{"compound": "AlB3P2Bi2", "space_group": "Cmm2", "method": "PET-OMat-S (machine-learned potential)", "E_form [eV per atom]": 0.4}
{"compound": "TiTaPdAl3", "space_group": "Amm2", "method": "DFT-LDA", "E_form [eV per atom]": -0.5}
{"compound": "NaLiGeF6", "space_group": "P312", "method": "PET-MAD-S 1.6 (machine-learned potential)", "E_form [eV per atom]": -3.0}
{"compound": "CoZn", "space_group": "Pm-3m", "method": "DFT (r2SCAN)", "E_form [eV per atom]": 0.1}
{"compound": "ScAl2N3", "space_group": "Imm2", "method": "DFT (PBEsol)", "E_form [eV per atom]": -1.5}
{"compound": "In3GaAs4", "space_group": "R3m", "method": "hybrid DFT (HSE06)", "remark": "doubtful: it includes the strain energy of another functional's geometry", "E_form [eV per atom]": -0.4}
{"compound": "LaPdP", "space_group": "P63/mmc", "method": "WC", "E_form [eV per atom]": -1.3}
{"compound": "LiCu2SbS4", "space_group": "I-4", "method": "PET-OMat-S (machine-learned potential)", "E_form [eV per atom]": -0.4}
{"compound": "CaCu4Sb2", "space_group": "R-3m", "method": "SOGGA", "E_form [eV per atom]": -0.3}
{"compound": "Ca3Sn2PbS6", "space_group": "C2/m", "method": "hybrid DFT (HSE06)", "E_form [eV per atom]": -1.4}
{"compound": "MoRh6Ga", "space_group": "P4/mmm", "method": "DFT (r2SCAN)", "E_form [eV per atom]": -0.3}
{"compound": "Nb2WAl3", "space_group": "R-3m", "method": "r2SCAN+SOC", "E_form [eV per atom]": -0.2}
{"compound": "ScIrAg6", "space_group": "Fm-3m", "method": "vdW-DF-C09", "remark": "doubtful: it includes the strain energy of another functional's geometry", "E_form [eV per atom]": 0.1}
{"compound": "WTi3C4", "space_group": "P-6m2", "method": "hybrid DFT (HSE06)", "remark": "doubtful: it includes the strain energy of another functional's geometry", "E_form [eV per atom]": -0.1}
{"compound": "Nb2GaC MAX phase", "method": "vdW-DF2", "E_form [eV per atom]": -0.5}
{"compound": "La4O4BrClI2", "space_group": "I4mm", "method": "DFT (PBEsol)", "remark": "doubtful: it relaxed to a cell whose proportions differ from the given one's by over 8%", "E_form [eV per atom]": -3.0}
{"compound": "Ga4C2SSe", "space_group": "I-4", "method": "DFT (r2SCAN)", "E_form [eV per atom]": -0.2}
{"compound": "Zr3S5Te", "space_group": "P3m1", "method": "rVV10", "E_form [eV per atom]": -1.6}
{"compound": "HfTiV4Mn6", "space_group": "I4/mmm", "method": "SevenNet-0 (machine-learned potential)", "E_form [eV per atom]": -0.2}
{"compound": "Hf2ZrVN4", "space_group": "Pmm2", "method": "r2SCAN+SOC", "E_form [eV per atom]": -1.6}
{"compound": "Sc4C2SbAs", "space_group": "P-6m2", "method": "hybrid DFT (HSE06)", "remark": "doubtful: it includes the strain energy of another functional's geometry", "E_form [eV per atom]": -0.9}
{"compound": "In3AlAs2Sb2", "space_group": "Cmm2", "method": "SevenNet-l3i5 (machine-learned potential)", "E_form [eV per atom]": -0.2}
{"compound": "TiNbFe", "space_group": "Imma", "method": "AM05", "remark": "doubtful: it includes the strain energy of another functional's geometry", "E_form [eV per atom]": -0.1}
{"compound": "TiMo2Si2C5", "space_group": "P3m1", "method": "PET-MAD-S 1.6 (machine-learned potential)", "E_form [eV per atom]": 0.0}